Computed values

atomic N adsorbed on fluorinated rutile SnO2(110), with 4.7 terminal F and 4.7 bridging F per nm², surface coverage 0.78 /nm²; r²SCAN+rVV10 (remark: at best metastable, as a reacted form is lower in r2SCAN+rVV10); shortest nonbonded distance from adsorbate N to surface Sn: 3.73 Å
α-AlF3(01-12) at the pentacoordinated surface site, ligand transfer F* + GaCl3 → Cl* + GaFCl2, which hands Cl to a top Al atom (originally bonded to 5 F), 1.92 nm² slab cell; RPBE//r²SCAN+rVV10 (remark: not checked against measurements; the ligand ends on another atom); reaction energy (from the separated reactants to the separated products): 0.75 eV
vacuum-separated ZrO2 (001) slab containing 8 cation planes and constructed from the non-centrosymmetric orthorhombic structure (space group Pca2_1), polar axis along c, 2 H2O adsorbed on each surface and 1 H⁺ transferred from the positive to the negative surface per 27 Å² cell; PBEsol on r²SCAN+rVV10 geometries (remark: not checked against measurements); surface energy (mean of both faces, relative to the crystal and free H2O at 0 K): -0.29 J/m²; energy relative to the bulk monoclinic (P21/c) phase and free H2O at 0 K: -7.6 meV per cation; energy of the crystal that it was cut from relative to the bulk monoclinic (P21/c) phase: 52.3 meV per cation
aqueous conversion of [Sn(H3SiO4)(OH)3(H2O)2] (distorted octahedral, singlet, ligand bound by 1 O, protonated at O ×3) to [Sn(H3SiO4)(OH)3(H2O)] (trigonal bipyramidal, singlet, ligand bound by 1 O, protonated at O ×3), balanced by liquid water; ligand, in any protonation state: silicate; r²SCAN-D4/SMD//B3LYP-D4 with no outer waters (remark: not checked against measurements); standard Gibbs energy change at 25 °C: 14.6 kJ/mol
Al (Fm-3m), under a constant hydrostatic tension of 2 GPa, in tension along [100], other stresses relaxed, stress and strain counted from the hydrostatic state; DFT-PBEsol (remark: past the first instability in r2SCAN); true tensile stress (at 20% tensile strain): 9.32 GPa; true tensile stress (at 22.5% tensile strain): 10.0 GPa; true tensile stress (at 25% tensile strain): 10.6 GPa; true tensile stress (at 27.5% tensile strain): 11.0 GPa; true tensile stress (at 30% tensile strain): 11.3 GPa; true tensile stress (at 32.5% tensile strain): 11.4 GPa
Al3Y (P63/mmc), Y on Al's site paired with interstitial Al, lowest such form found; PBEsol + dilute-defect thermodynamics with r²SCAN vibrations (remark: not checked against measurements); log10 of the equilibrium concentration per lattice site at 400 °C (stoichiometric crystal): -32.4; log10 of the equilibrium concentration per lattice site at 400 °C (0.2 at.% excess Al): -39.1; log10 of the equilibrium concentration per lattice site at 400 °C (0.2 at.% excess Y): -22.4
thermal ALD of NiAl on Al/Ni-terminated NiAl(110) from NiCp(NO), then AlI3, then H2, doses: 10 Pa for 2 s then 100 Pa for 10 s then 100 Pa for 10 s, with 5 s purges; a mean-field microkinetic model on rev-vdW-DF2 (worse than guessing on published processes) (remark: this model missed its lab check; the model has no sink for the precursor's carbon, so any that stays limits growth; saturation is unsure, as dense layers rebuild the surface; no growth of NiAl, with solid Al2O3 favoured; that may be false, as this functional puts deposition too far uphill); net Al growth per cycle (400 °C): 0.048 atoms/nm²; net Ni growth per cycle (400 °C): 0.052 atoms/nm²
one Ca atom on a free-standing pristine TaS2 monolayer with the trigonal prismatic 1H structure; r²SCAN+rVV10 on rev-vdW-DF2 geometries (remark: this method missed its lab check; noisy, as this method makes the sheet falsely magnetic); binding energy (at its deepest site, against the free atom, positive if bound): 4.99 eV; energy relative to the free atom (at the transition state for passing through): 0.50 eV